{"compound": "surface dissociation step SiCl3* + * → SiCl2* + Cl* on Ni/Si-terminated NiSi(111)", "method": "r2SCAN+rVV10//rev-vdW-DF2", "remark": "the same calculation in rev-vdW-DF2 missed its lab check", "forward activation barrier from the adsorbed reactant [eV]": 0.17}
{"compound": "the reaction SiH2N(CH3)2* → N(CH3)2* + SiH2* on Si-terminated tetragonal WSi2(112)", "method": "r2SCAN+rVV10//rev-vdW-DF2", "remark": "the same calculation in rev-vdW-DF2 missed its lab check", "forward activation barrier from the adsorbed reactant [eV]": 0.45}
{"compound": "*Ti(C6H6)2 → *Ti(C6H6) + *C6H6 on the Si-terminated (111) facet of C54-TiSi2", "method": "optB88-vdW//rev-vdW-DF2", "remark": "the same calculation in rev-vdW-DF2 missed its lab check; the saddle is mainly another motion than the bond's breaking", "forward activation barrier from the adsorbed reactant [eV]": 0.72, "E_TS − E(gas-phase reactant) [eV]": -0.44}
{"compound": "reaction Al(acac)(CH3)* → Al(acac)* + CH3* on Al-terminated θ-CuAl2(001) precovered with 10.9 O per nm²", "system": "1.46 nm² cell, acac: acetylacetonate", "method": "rev-vdW-DF2", "remark": "this method missed its lab check on clean surfaces' barriers; the surface itself rearranges; the layer rearranges into a lower form than its reference; the layer has a lower arrangement that the search missed; the barrier may be too high, as the path starts above the reactants' lowest state; counts from the reactant's rearranged layer; the top may be too high, as its layer is in a higher form than the reactant's; may include a further rebuilding of the surface; the path may rise further; only an estimate, as no saddle converged", "forward activation barrier from the adsorbed reactant [eV]": 1.87}
{"compound": "BBB_ad → B2_ad + B_ad on RhSi(011) (MnP-type, Si-terminated, axes b < a < c)", "method": "rev-vdW-DF2", "remark": "this method missed its lab check", "forward activation barrier from the adsorbed reactant [eV]": 0.92}
{"compound": "Ti(C2H5)F3(a) → Ti(C2H4)F3(a) + H(a) on the Al-terminated (110) face of Al3Ti", "method": "r2SCAN+rVV10//rev-vdW-DF2", "remark": "the same calculation in rev-vdW-DF2 missed its lab check; the barrier may be too low, as DFT didn't follow the whole path", "forward activation barrier from the adsorbed reactant [eV]": 0.76}
{"compound": "surface dissociation step AlI2* + * → AlI* + I* on Al/Co-terminated CoAl(110)", "method": "rev-vdW-DF2", "remark": "this method missed its lab check; a bond is so stretched that an adsorbate may be little more than its pieces", "forward activation barrier from the adsorbed reactant [eV]": 0.19}
{"compound": "Al(N(CH3)2)(C2H5)2* → Al(C2H5)2* + N(CH3)2* on the Al-terminated Al3Ta(110) surface", "method": "RPBE//rev-vdW-DF2", "forward activation barrier from the adsorbed reactant [eV]": 0.70, "E_TS − E(gas-phase reactant) [eV]": 0.15}
{"compound": "the reaction COOH* → CO2* + H* on Ni-terminated δ-Ni2Si(100) (axes b < a < c)", "method": "rev-vdW-DF2", "remark": "this method missed its lab check", "forward activation barrier from the adsorbed reactant [eV]": 1.18}
{"compound": "surface dissociation step CH3C(CH2)NC(CH3)N* + * → CH3C(CH)NC(CH3)N* + H* on Al/Ni-terminated NiAl(110)", "method": "optB88-vdW//rev-vdW-DF2", "remark": "the same calculation in rev-vdW-DF2 missed its lab check", "forward activation barrier from the adsorbed reactant [eV]": 0.84}
{"compound": "splitting of cyclo[CH(O)CH2CH2CHCHCH] into cyclohexa-1,3-diene and atomic oxygen on molybdenum (110) (all species adsorbed)", "system": "chd: 1,3-cyclohexadiene", "method": "r2SCAN+rVV10//rev-vdW-DF2", "remark": "the same calculation in rev-vdW-DF2 missed its lab check", "forward activation barrier from the adsorbed reactant [eV]": 0.39}
{"compound": "the reaction cyclo[C(C(C)(CH3))CHCHC(CH2)CHCH]* → cyclo[C(C(C)(CH3))CHCC(CH2)CHCH]* + H* on Ru(0001)", "method": "r2SCAN+rVV10//rev-vdW-DF2", "remark": "the same calculation in rev-vdW-DF2 missed its lab check", "forward activation barrier from the adsorbed reactant [eV]": 0.91}
{"compound": "reaction CO* → C* + O* on N-terminated ε-TaN(10-11)", "method": "optB88-vdW//rev-vdW-DF2", "remark": "the same calculation in rev-vdW-DF2 missed its lab check", "forward activation barrier from the adsorbed reactant [eV]": 0.67, "E_TS − E(gas-phase reactant) [eV]": -1.27}
{"compound": "CH3NH2* → CH2NH2* + H* step on the Si-terminated IrSi(011) slab (axes b < a < c)", "method": "rev-vdW-DF2", "remark": "this method missed its lab check", "forward activation barrier from the adsorbed reactant [eV]": 1.56, "E_TS − E(gas-phase reactant) [eV]": -0.01}
{"compound": "reaction Al(MeCp)(CH3)* → Al(CH3)* + (MeCp)* on Al/Sc-terminated Al3Sc(111)", "method": "rev-vdW-DF2", "remark": "this method missed its lab check; the saddle has no imaginary mode on a rigid slab", "forward activation barrier from the adsorbed reactant [eV]": 0.12}
{"compound": "the reaction CH3C(CH)CH2* → CH2C(CH)CH2* + H* on Al/Rh-terminated RhAl(110)", "method": "RPBE//rev-vdW-DF2", "forward activation barrier from the adsorbed reactant [eV]": 1.08}